Calculated properties

Compound & Symmetry & System & Method & Result \\
\hline
BeZn3S2Se2 & R3m & (11-20) surface, 5.7 Å film & DFT (PBEsol) & E_vac − E_CBM 3.88 eV \\
Fe₈Pt & I4/mmm, No. 139 & - & HISS & computed electronic band gap 0.00 eV \\
Sr₂CdSb₂ & Cmc2₁, No. 36 & - & MACE-MPA-0 (machine-learned potential) & atomic volume 33.8 Å³ per atom \\
CoPt₂Ni & - & thin film exposing the (100) face, about 9 Å thick ({110} on the underlying tetragonal axes) & DFT (PBEsol) & unit-cell edge length a 3.773 Å; unit-cell parameter b 7.251 Å; mean nearest-neighbour distance 2.567 Å; vertical distance between the top and bottom atoms 7.509 Å \\